Simulation summary

r2SCAN meta-GGA predicts that interstitial O at the asymmetric 35.4° grain boundary (1 -4 1)/(-11 -4 5) (Σ27) in fcc Cu (site ranked 2 of 91 from the most stable by a learned potential, 1.23 solute atoms per nm²) has a shortest oxygen-copper distance of 2.01 Å, a net atomic charge of the O solute from Bader analysis of -1.12 e and a volume of the O solute's Voronoi cell of 9.3 Å^3.